compound, symmetry, case, functional, result
TaPdPt2, Pmmn, (101) surface, DFT (r2SCAN), surface formation energy 2.36 J/m²
orthorhombic DyNiSn4, #65, -, DFT (r2SCAN), average volume per atom 23.2 A^3/atom
BePtS2, P42/mmc, -, DFT-PBEsol, bulk elastic modulus 117 GPa
Hg2Ni3TeO8, C2/m, -, r2SCAN+U, formation energy from the elements -1.01 eV per atom
tetragonal GeSi3, #122, -, "r2SCAN, from the elastic constants", polycrystalline P-wave velocity VP 7.55 km s⁻¹; vt (polycrystal) 4.59 km s⁻¹; θD from the elastic constants Cij 547 K
full-Heusler Ru2SnTi, -, temperature: 300, DFT (r2SCAN), "max. principal κL (300 K, BTE, r2SCAN) 19.81 W/m·K; isotopically pure average lattice thermal conductivity at room temperature (r2SCAN, BTE) 24.41 W/m·K; four-phonon (4ph) share of scattering among the phonons responsible for heat transport at room temperature from the Peierls–Boltzmann equation in r2SCAN 5.1 %; r2SCAN BTE mean free path Λ50 at 50% thermal conductivity accumulation at room temperature 32.1 nm; κ_lat along the a axis at room temperature from the phonon Boltzmann equation in r2SCAN 19.81 W/m·K; r2SCAN lattice thermal conductivity κL in the b direction at room temperature from the phonon Boltzmann equation 19.81 W/m·K"
rhombohedral AlAsBeSe, #160, "temperature: 300, grain: 20", r2SCAN+rVV10, "max. principal κL (300 K, BTE, r2SCAN) 45.34 W/m·K; isotopically pure average lattice thermal conductivity at room temperature (r2SCAN, BTE) 48.16 W/m·K; four-phonon (4ph) share of scattering among the phonons responsible for heat transport at room temperature from the Peierls–Boltzmann equation in r2SCAN 9.1 %; r2SCAN BTE mean free path Λ50 at 50% thermal conductivity accumulation at room temperature 133.1 nm; κ_lat along the a axis at room temperature from the phonon Boltzmann equation in r2SCAN 42.98 W/m·K; r2SCAN lattice thermal conductivity κL in the b direction at room temperature from the phonon Boltzmann equation 42.98 W/m·K"
monoclinic CaHgO4, #14, -, hybrid DFT (HSE06), formation energy from the elements -0.90 eV per atom